* amorphous-phase InGaZnO<sub>4</sub>, Zn atom (neighbours O at 1.96, 2.08 and 2.12 Å; H at 1.62 Å; nearest metal Zn at 2.88 Å; 1.62 Å from the defect) at an O vacancy holding one H (charge -1; as H on metal; the missing O was bonded to 1 In, 1 Ga and 1 Zn; nearest metals Ga at 1.4 Å, In at 1.7 Å, Zn at 2.2 Å, Zn at 3.3 Å and In at 3.5 Å): HSE06 on r2SCAN geometries (remark: such values missed their lab check; a learned potential made the glass; metals trap two of the electrons, and in HSE06 such forms are almost never as stable as charge +1) ⁶⁷Zn NQCC (C_Q) 21.9 MHz, quadrupolar asymmetry parameter η<sub>Q</sub> 0.12